Computed values

According to DFT (PBEsol), P_Te in Nb5Te4 (I4/m, tetragonal) (1 in 12) has a substitutional energy of -1.01 eV.
At the r2SCAN+D3(BJ)-ATM level, P_O in Zr6NO (P-31c, trigonal) (1 in 4) shows a substitutional energy of 3.77 eV.
According to PET-OMat-S (machine-learned potential), Ti-site vanadium (next to 1 Rh and 12 Ti) in RhTi5 (P4/mmm, tetragonal) (1 in 20) has a substitutional energy of 0.15 eV.
At the DFT (PBEsol) level, Ag_Zn in Zn6TaTi2 (P6/mmm, hexagonal) (1 in 18) shows a substitutional energy of 0.68 eV.